First-principles data

crystal  space group  case  theory  remark  result
LiCd2GaS4  I-4  +1.5% biaxial strain in the (001) plane  mBEEF  -  hole mass (harmonic mean over directions) 0.687 m_e
PbB2Te4  I422, #97  -  DFT (PBEsol)  -  hole mass (harmonic mean over directions) 0.304 m_e; shear modulus (Hill average) 21.00 GPa; Young's modulus (Hill average) 53.23 GPa; elastic constant C11 55.26 GPa; elastic constant C12 27.85 GPa
Al2SeSCl2  Pm  -2.4% uniaxial strain along [010]  r²SCAN+D3(BJ)  -  hole mass (harmonic mean over directions) 0.704 m_e; median energy of the optical transitions 8.121 eV; energy relative to the unstrained cell 3.854 meV/atom; uniaxial stress, positive in tension -2.065 GPa
Ca4Sn2S3O5  Pm  +1% biaxial strain in the (001) plane, other dimensions held  WC  doubtful  hole mass (harmonic mean over directions) 0.767 m_e
C7H7FO4  P-1, #2  -  rVV10  doubtful  hole mass (harmonic mean over directions) 2.779 m_e
C10H6Cl2N2S2  P-1  -  SCAN+rVV10  doubtful  hole mass (harmonic mean over directions) 5.814 m_e
HfPtS3Te  P3m1, #156  +1.5% uniaxial strain parallel to [0001]  TPSS  doubtful  hole mass (harmonic mean over directions) 1.939 m_e
Ba2HfZrF12  C222, #21  +0.5% (100) biaxial strain  DFT (r2SCAN)  doubtful  hole mass (harmonic mean over directions) 1.873 m_e
Li2BeSnSe4  I-4  at 1 GPa  DFT (LDA)  -  hole mass (harmonic mean over directions) 0.468 m_e
Be2Cd3SSe4  I-4m2, #119  -1.5% (001) biaxial strain  DFT (r2SCAN)  -  hole mass (harmonic mean over directions) 0.347 m_e; energy relative to the unstrained cell 2.695 meV/atom; mean in-plane stress, positive in tension -1.153 GPa
KRuF6  R-3, #148  -  DFT (LDA)  -  hole mass (harmonic mean over directions) 5.062 m_e; largest spin moment on one atom 2.018 μB
C5H10N2O5  C2/c  -  HSE06+D3(BJ)  doubtful  hole mass (harmonic mean over directions) 8.833 m_e
KCN5O2  Cc, #9  -1.5% (001) biaxial strain  hybrid DFT (HSE06)  doubtful  hole mass (harmonic mean over directions) 3.128 m_e
AgZnGaS3  Cm, #8  -2% (001) biaxial strain  HLE17  -  hole mass (harmonic mean over directions) 1.229 m_e
Li2MgCdBi2  P-4m2  -  DFT (r2SCAN)  doubtful: the gap is so narrow that the bands may be inverted  hole mass (harmonic mean over directions) 0.055 m_e
ScHSSe  Cmc2_1, #36  (010)-plane biaxial strain: +3%, cell clamped out of plane  HSE06+D3(BJ)  doubtful  hole mass (harmonic mean over directions) 0.740 m_e
C8H4N2Se2  P2_1/c, #14  -  rVV10  -  hole mass (harmonic mean over directions) 2.762 m_e; shear modulus (Hill average) 5.37 GPa; Young's modulus (Hill average) 14.44 GPa; Poisson's ratio (Hill average) 0.344
calcite-type NiCO3  -  +1% uniaxial strain parallel to [1-100]  DFT (PBEsol)  not the ground state; doubtful  hole mass (harmonic mean over directions) 1.896 m_e
Ca2ZnO3  P-3m1, #164  -  DFT (LDA)  -  hole mass (harmonic mean over directions) 0.881 m_e
Cd5OTe4  I-4m2  -3.6% uniaxial strain along [001], other dimensions held  DFT (r2SCAN)  -  hole mass (harmonic mean over directions) 0.699 m_e; energy relative to the unstrained cell 7.081 meV/atom; uniaxial stress, positive in tension -2.095 GPa
AgAuSnO2  C2/c, #15  -  LAK  doubtful  hole mass (harmonic mean over directions) 0.493 m_e
In2Ga2S3Se  R3m, #160  -  r²SCAN+D3(BJ)  -  hole mass (harmonic mean over directions) 0.413 m_e
C16H2Br2F10N4  P-1  at 6 GPa  AM05  -  hole mass (harmonic mean over directions) 1.917 m_e
PdPtSe2O6  P-1, #2  -3% uniaxial strain parallel to [001]  rMGGAC  -  hole mass (harmonic mean over directions) 1.883 m_e